Computed values

[r²SCAN] Sc2IrAuC (P4/mmm): resistivity times mean free path along worst axis = 23.4 ×10⁻¹⁶ Ω m²
[r²SCAN] V3Ir5 (Amm2): resistivity times mean free path along worst axis = 23.5 ×10⁻¹⁶ Ω m²
[r²SCAN] CaNiCuAl (R3m): resistivity times mean free path along worst axis = 26.0 ×10⁻¹⁶ Ω m²
[r²SCAN] Pd6Sn2Te (P-62m): resistivity times mean free path along worst axis = 16.7 ×10⁻¹⁶ Ω m²
[r²SCAN] epsilon-Cu3Sb (Pmmn): resistivity times mean free path along worst axis = 19.1 ×10⁻¹⁶ Ω m²
[r²SCAN] YZrP2 (R-3m): resistivity times mean free path along worst axis = 15.2 ×10⁻¹⁶ Ω m²
[r²SCAN] Ni9GaB8 (Cmcm): resistivity times mean free path along worst axis = 24.2 ×10⁻¹⁶ Ω m²
[r²SCAN] Mg2TaAlB8 (P6/mmm): resistivity times mean free path along worst axis = 42.9 ×10⁻¹⁶ Ω m²
[r²SCAN] Au4GaSnSb2 (I4/mmm): resistivity times mean free path along worst axis = 10.7 ×10⁻¹⁶ Ω m²
[r²SCAN] CeAuIn (P-62m): resistivity times mean free path along worst axis = 46.9 ×10⁻¹⁶ Ω m², spin polarisation of current = -13 %
[r²SCAN] Ba8MgGa2 (Imm2): resistivity times mean free path along worst axis = 95.6 ×10⁻¹⁶ Ω m², spin polarisation of current = 52 %
[r²SCAN] Sc2HfPd (P4/mmm): resistivity times mean free path along worst axis = 33.5 ×10⁻¹⁶ Ω m²
[r²SCAN] LaAgAu4Ga2 (R-3m): resistivity times mean free path along worst axis = 43.6 ×10⁻¹⁶ Ω m²
[r²SCAN] SrMg2Sn2 (P21/m): resistivity times mean free path along worst axis = 388 ×10⁻¹⁶ Ω m²
[r²SCAN] YMg3Ag2 (C2/m): resistivity times mean free path along worst axis = 22.5 ×10⁻¹⁶ Ω m²
[r²SCAN] Rh2Pd3Pt3 (Immm): resistivity times mean free path along worst axis = 8.83 ×10⁻¹⁶ Ω m², spin polarisation of current = -1 %
[r²SCAN+rVV10] Ni5PdTe12 (C2/m): resistivity times mean free path along worst axis = 27.4 ×10⁻¹⁶ Ω m²
[r²SCAN] Ba4AgGe (C2/c): resistivity times mean free path along worst axis = 134 ×10⁻¹⁶ Ω m²
[r²SCAN] Ti2V3W2 (R-3m): resistivity times mean free path along worst axis = 21.7 ×10⁻¹⁶ Ω m²
[r²SCAN] Pt6Ga8Ge (R-3): resistivity times mean free path along worst axis = 42.0 ×10⁻¹⁶ Ω m²
[r²SCAN] CmRuCu (Imma): resistivity times mean free path along worst axis = 24.6 ×10⁻¹⁶ Ω m²
[r²SCAN] MnPd5Zn2 (I4/mmm): resistivity times mean free path along worst axis = 32.6 ×10⁻¹⁶ Ω m²
[r²SCAN] Ca2Sc4P3O2 (I4/mmm): resistivity times mean free path along worst axis = 217 ×10⁻¹⁶ Ω m²
[r²SCAN] Sr2AuIn3 (Fmmm): resistivity times mean free path along worst axis = 31.2 ×10⁻¹⁶ Ω m²